| Formula | Symmetry | System | Method | Remark | Result |
|---|---|---|---|---|---|
| Rh₄InLiO₈ | No. 216 | valence-band holes | r2SCAN with spin–orbit coupling | The undoped crystal's own electrons and holes change the coefficient by 10 μV/K or more up to 10¹⁸ per cm³ at 600 K and up to 10²⁰ at 900 K, and the second set's often at heavier doping and lower temperature too. Those values, of which some even have their sign reversed, hang on the gap, and on giving electrons and holes the same relaxation time. r2SCAN usually makes a gap too narrow. HSE06 gives these bands a gap of 2.36 eV | Seebeck coefficient at 900 K (doping 1e+18 per cm³) -464 μV/K; Seebeck coefficient at 900 K (doping 1e+19 per cm³) 126 μV/K; Seebeck coefficient at 900 K (doping 1e+20 per cm³) 487 μV/K; Seebeck coefficient at 900 K (doping 1e+21 per cm³) 300 μV/K |
| V₂CaSr₂O₈ | No. 166 | valence-band holes | HSE06 with spin–orbit coupling | - | Seebeck coefficient at 900 K (doping 1e+18 per cm³) 843 μV/K; Seebeck coefficient at 900 K (doping 1e+19 per cm³) 644 μV/K; Seebeck coefficient at 900 K (doping 1e+20 per cm³) 446 μV/K; Seebeck coefficient at 900 K (doping 1e+21 per cm³) 250 μV/K |
| InCa₃As₂N | No. 71 | electrons in the conduction band | HSE06 with spin–orbit coupling | - | Seebeck coefficient at 900 K (doping 1e+18 per cm³) -97 μV/K; Seebeck coefficient at 900 K (doping 1e+19 per cm³) -128 μV/K; Seebeck coefficient at 900 K (doping 1e+20 per cm³) -128 μV/K |
| AlGaSb₂ | No. 160 | electrons in the conduction band | r2SCAN with spin–orbit coupling | The undoped crystal's own electrons and holes change the coefficient by 10 μV/K or more up to 10¹⁸ per cm³ at 900 K, and the second set's often at heavier doping and lower temperature too. Those values hang on the gap, and on giving electrons and holes the same relaxation time. r2SCAN usually makes a gap too narrow. HSE06 gives these bands a gap of 0.81 eV | Seebeck coefficient at 900 K (doping 1e+18 per cm³) -326 μV/K; Seebeck coefficient at 900 K (doping 1e+19 per cm³) -289 μV/K; Seebeck coefficient at 900 K (doping 1e+20 per cm³) -182 μV/K |
| Be₂RbP₃O₁₀ | No. 15 | valence-band holes | HSE06 with spin–orbit coupling | The holes are so heavy that they may hop rather than move in bands, which the calculation assumes | Seebeck coefficient at 900 K (doping 1e+18 per cm³) 807 μV/K; Seebeck coefficient at 900 K (doping 1e+19 per cm³) 608 μV/K; Seebeck coefficient at 900 K (doping 1e+20 per cm³) 410 μV/K; Seebeck coefficient at 900 K (doping 1e+21 per cm³) 205 μV/K |
| ZnCs₃H₅ | No. 140 | valence-band holes | r2SCAN with spin–orbit coupling | - | Seebeck coefficient at 900 K (doping 1e+18 per cm³) 618 μV/K; Seebeck coefficient at 900 K (doping 1e+19 per cm³) 420 μV/K; Seebeck coefficient at 900 K (doping 1e+20 per cm³) 230 μV/K; Seebeck coefficient at 900 K (doping 1e+21 per cm³) 79 μV/K |
| BiAg₂LaS₄ | No. 10 | electrons in the conduction band | HSE06 with spin–orbit coupling | - | Seebeck coefficient at 900 K (doping 1e+18 per cm³) -584 μV/K; Seebeck coefficient at 900 K (doping 1e+19 per cm³) -419 μV/K; Seebeck coefficient at 900 K (doping 1e+20 per cm³) -229 μV/K; Seebeck coefficient at 900 K (doping 1e+21 per cm³) -72 μV/K |
| AuCsS | No. 63 | electrons in the conduction band | HSE06 with spin–orbit coupling | - | Seebeck coefficient at 900 K (doping 1e+18 per cm³) -583 μV/K; Seebeck coefficient at 900 K (doping 1e+19 per cm³) -386 μV/K; Seebeck coefficient at 900 K (doping 1e+20 per cm³) -198 μV/K; Seebeck coefficient at 900 K (doping 1e+21 per cm³) -90 μV/K |
| CdHgS₂ | No. 31 | valence-band holes | r2SCAN with spin–orbit coupling | The undoped crystal's own electrons and holes change the coefficient by 10 μV/K or more up to 10¹⁸ per cm³ at 600 K and up to 10¹⁹ at 900 K, and the second set's often at heavier doping and lower temperature too. Those values, of which some even have their sign reversed, hang on the gap, and on giving electrons and holes the same relaxation time. r2SCAN usually makes a gap too narrow. HSE06 gives these bands a gap of 1.25 eV | Seebeck coefficient at 900 K (doping 1e+18 per cm³) -20 μV/K; Seebeck coefficient at 900 K (doping 1e+19 per cm³) 487 μV/K; Seebeck coefficient at 900 K (doping 1e+20 per cm³) 319 μV/K; Seebeck coefficient at 900 K (doping 1e+21 per cm³) 146 μV/K |
| scandium zirconate (Sc₄Zr₃O₁₂) | No. 1 | valence-band holes | r2SCAN with spin–orbit coupling | The holes are so heavy that they may hop rather than move in bands, which the calculation assumes | Seebeck coefficient at 900 K (doping 1e+18 per cm³) 816 μV/K; Seebeck coefficient at 900 K (doping 1e+19 per cm³) 617 μV/K; Seebeck coefficient at 900 K (doping 1e+20 per cm³) 419 μV/K; Seebeck coefficient at 900 K (doping 1e+21 per cm³) 221 μV/K |
| C16H12Ag2N8 | P-1 | electrons | r2SCAN with spin–orbit coupling | The electrons are so heavy that they may hop rather than move in bands, which the calculation assumes | Seebeck coefficient at 900 K (doping 1e+18 per cm³) -714 μV/K; Seebeck coefficient at 900 K (doping 1e+19 per cm³) -516 μV/K; Seebeck coefficient at 900 K (doping 1e+20 per cm³) -316 μV/K; Seebeck coefficient at 900 K (doping 1e+21 per cm³) -101 μV/K |
| tantalum(IV) oxide (TaO₂) | No. 88 | valence-band holes | r2SCAN with spin–orbit coupling | The undoped crystal's own electrons and holes change the coefficient by 10 μV/K or more up to 10¹⁹ per cm³ at 600 K and up to 10²⁰ at 900 K, and the second set's often at heavier doping and lower temperature too. Those values, of which some even have their sign reversed, hang on the gap, and on giving electrons and holes the same relaxation time. r2SCAN usually makes a gap too narrow. HSE06 gives these bands a gap of 1.32 eV; The holes are so heavy that they may hop rather than move in bands, which the calculation assumes | Seebeck coefficient at 900 K (doping 1e+18 per cm³) -212 μV/K; Seebeck coefficient at 900 K (doping 1e+19 per cm³) -143 μV/K; Seebeck coefficient at 900 K (doping 1e+20 per cm³) 300 μV/K; Seebeck coefficient at 900 K (doping 1e+21 per cm³) 254 μV/K |